Simulation summary

1. Sn2La4Ca2CN (#139): HSE12s DOS near EF (about ±0.4 eV) 0.266 states/eV per atom, modulus of rigidity (Hill average) 50.34 GPa, aggregate Young's modulus Y (VRH) 121.0 GPa, frequency of the highest optical mode at Γ in the computed cell 414.4 cm^-1, Poisson's ratio (Hill) 0.202, longitudinal acoustic velocity (polycrystalline average) 4.898 km/s
2. AlTaTi2C2 (#186): MS1 DOS near EF (about ±0.4 eV) 0.309 states/eV per atom
3. NbMo3S4Se2Te2 (P3m1): optB88-vdW DOS near EF (about ±0.4 eV) 0.399 states/eV per atom
4. TiNb3V2Bi2 (I4mm): r2SCAN DOS near EF (about ±0.4 eV) 0.720 states/eV per atom, frequency of the highest optical mode at Γ in the computed cell 257.0 cm^-1, excess enthalpy over a mechanical mixture of P4/mmm Ti2VBi and P4/mmm Nb2VBi -3.291 meV atom⁻¹
5. Fe2NiB2 (P2/m): MGGAC DOS near EF (about ±0.4 eV) 0.610 states/eV per atom, spin polarization ratio near the Fermi energy -44.90 %, largest local spin magnetic moment μ_spin 2.560 Bohr magnetons
6. khatyrkite (CuAl2): optB86b-vdW DOS near EF (about ±0.4 eV) 0.346 states/eV per atom
7. Pd2In3Mg2Sr (#8): optPBE-vdW DOS near EF (about ±0.4 eV) 0.447 states/eV per atom
8. SnSr2Si2 (#10): HSE06 DOS near EF (about ±0.4 eV) 0.306 states/eV per atom, frequency of the highest optical mode at Γ in the computed cell 436.9 cm^-1